Calculated properties

crystal; space group; system; method; remark; computed bandgap energy [eV]
TaFePb2O6; P4/mmm, no. 123; -3.6% biaxial strain parallel to (110); LDA+U; "not the ground state; doubtful: the gap is so narrow that the bands may be crossed or inverted"; 0.12